First-principles data

With r²SCAN, we obtain for AsC2Cr4Ge in P-6m2 a DOS near EF (about ±0.2 eV) of 0.780 states/eV per atom, an electron spin polarization in an energy window around EF of 55.37 % and a largest on-site spin moment of 1.642 Bohr magnetons.
With GGA-PBEsol, we obtain for CoMoRu2 (11-20) in P-6m2 (thickness t = 8.1 Å) a work function φ of 4.30 eV.
With PBEsol+D3(BJ), we obtain for a neutral Mg-on-In antisite (site 2 of 2) in MgIn2SnO6 in R3 (40-atom cell) (remark: doubtful: the moment doesn't fit the electron count, so bands are partly filled on this k-mesh) a total spin moment per cell of 0.792 Bohr magnetons and a largest on-site spin moment of 0.068 Bohr magnetons.
Calculations on Fe substituting for Co (next to 6 Al, 2 Co and 4 Ta) in Ta2Co3Al3 in P-4m2 (1 in 12) with GGA-PBEsol (remark: doubtful) yield a DOS near EF (about ±0.4 eV) of 0.983 states/eV per atom, an electron spin polarization in an energy window around EF of -5.27 %, a total spin moment per cell of 5.822 Bohr magnetons and a largest on-site spin moment of 2.003 Bohr magnetons.
With GGA-PBEsol, we obtain for Co2MnNi4Pt in P-4m2 a mean atomic volume of 11.2 Å3/atom.
Calculations on the (010) surface of V3Cu in Cmmm (7.8 Å film) with GGA-PBEsol yield a work function φ of 4.58 eV.
With EV93, we obtain for a neutral scandium interstitial in ScSe8Zr4 in R-3m (26-atom supercell) a DOS near EF (about ±0.4 eV) of 0.492 states/eV per atom.
Calculations on lead incorporated on the gallium sublattice in CGaV2 in P63/mmc (site fraction 1/8) with r²SCAN yield a substitution energy of 1.69 eV.
With GGA-PBEsol, we obtain for AuPd4Sn (100) in C2/m (thickness t = 12.5 Å) a specific surface energy of 1.64 J/m^2.
Calculations on Al2O3 in Pbcn with r2SCAN+D3(BJ) yield a theoretical widest band gap in the vicinity of the Fermi level of 6.669 eV and a theoretical gap between the highest occupied and lowest unoccupied levels of 6.669 eV. Experimentally, Al2O3 (phase not stated) has a band gap of 9.0 eV (bulk).
With GGA-PBEsol, we obtain for phosphorus incorporated on the oxygen sublattice in karelianite (O3V2) (site fraction 1/24) (remark: doubtful: the cell isn't fully relaxed) a substitution energy of 6.08 eV.
With r²SCAN, we obtain for a neutral sulfur-on-carbon antisite in C2InSZr4 in P-6m2 (32-atom supercell, referenced to the pure elements) a formation energy of -0.30 eV.
With EAM (force field), we obtain for Co4PtNi in Pmm2 a bulk modulus K of 185 GPa.
Calculations on a neutral rhodium monovacancy in Ca4Pd3Rh in P4/mmm (32-atom supercell) with r²SCAN yield an average outward relaxation of the first-neighbor shell around the defect of 0.045 angstrom and a greatest distance moved by any host atom of 0.045 angstrom.
Calculations on C5Ti3Zr2 in R-3m with GGA-PBEsol yield a DOS near EF (about ±0.4 eV) of 0.168 states/eV per atom.
With r²SCAN, we obtain for a neutral F vacancy (6-fold site) in Fr2ZnF5 in P4/mmm (32-atom cell) a DOS near EF (about ±0.4 eV) of 0.500 states/eV per atom.
Calculations on AgCu2Ni in I4/mmm with HSE (remark: doubtful: it includes the strain energy of another functional's geometry) yield a ΔEf of 0.17 eV atom⁻¹.
With GGA-PBEsol, we obtain for Al3Fe2Ni3 in Amm2 a DOS near EF (about ±0.4 eV) of 0.699 states/eV per atom, an electron spin polarization in an energy window around EF of -23.67 %, a largest on-site spin moment of 2.457 Bohr magnetons, an E_MCA (positive: easy axis, negative: easy plane) of 0.042 meV per atom, a MAE per unit volume (positive for easy-axis anisotropy) of 0.590 MJ/m³ and an orbital contribution to the magnetic moment of the most magnetic element of 0.044 Bohr magnetons.
Calculations on a (101) slab of Ni4Sn2Sr (~8 Å thick, outermost Ni replaced by Cu) with HSE yield a work function φ of 3.58 eV.
Calculations on a neutral oxygen monovacancy (site 4 of 4) in Cs2O13V5 in I4mm (40-atom supercell) with r²SCAN yield an average outward relaxation of the first-neighbor shell around the defect of -0.226 angstrom and a greatest distance moved by any host atom of 0.487 angstrom.
Calculations on As2Ta (010) in C2/m (thickness t = 10.1 Å) with r²SCAN yield a mean nearest-neighbour distance of 2.558 angstrom, a slab thickness d between the centres of the outermost atoms of 8.768 angstrom and a shortest interatomic distance d_min of 2.434 angstrom.
Calculations on Ni4P2Sr in P42/mnm with PET-OMat-S (machine-learned potential) yield a VRH shear modulus G of 69.52 GPa, a Hill Young's modulus EH of 177.4 GPa, an elastic constant C11 of 194.8 GPa, an elastic constant C12 of 88.16 GPa, an elastic constant C13 of 105.3 GPa and an elastic constant C33 of 200.3 GPa.
With r²SCAN, we obtain for a neutral titanium-on-palladium antisite in Pd3Pt3Ti2 in P63/mmc (48-atom supercell) an average outward relaxation of the first-neighbor shell around the defect of 0.002 angstrom and a greatest distance moved by any host atom of 0.100 angstrom.
Calculations on MoPt3 (110) in Pmmm (thickness t = 4.5 Å) with GGA-PBEsol yield a specific surface energy of 2.02 J/m^2.
With HISS, we obtain for the (11-20) surface of Sr2CN2F2 in P-3m1 (6.0 Å film) an IP of 4.86 eV.
Calculations on sulfur incorporated on the oxygen sublattice in AlO4V in F-43m (site fraction 1/16) with GGA-PBEsol yield a theoretical widest band gap in the vicinity of the Fermi level of 2.400 eV and a theoretical gap between the highest occupied and lowest unoccupied levels of 2.400 eV.
With SevenNet-0 (machine-learned potential), we obtain for a neutral Ni vacancy in CaNi2Ga in P63/mmc (32-atom cell, from the pure elements) a formation energy of 0.66 eV.
With r2SCAN+rVV10, we obtain for carbon incorporated on the selenium sublattice (site 1 of 2) in CuPd3Se6 in R3 (site fraction 1/24) (remark: doubtful: it includes the strain energy of another functional's geometry) a substitution energy of 4.09 eV.
With HSE, we obtain for a neutral palladium-on-aluminum antisite (12-fold site) in Al5PdY in P4/mmm (28-atom supercell) a DOS near EF (about ±0.4 eV) of 0.227 states/eV per atom.
Calculations on a neutral ruthenium monovacancy in GePRu2Y in I4mm (25-atom supercell, referenced to the pure elements) with HSE (remark: doubtful: it includes the strain energy of another functional's geometry) yield a formation energy of 2.32 eV.
With GGA-PBEsol, we obtain for a neutral C interstitial in CaY2Cu2Al7 in C2/m (36-atom cell, from the pure elements) a formation energy of 1.57 eV.
Calculations on the (101) surface of Nb8Au in I4/mmm (6.4 Å film) with r²SCAN yield a DOS near EF (about ±0.2 eV) of 1.030 states/eV per atom.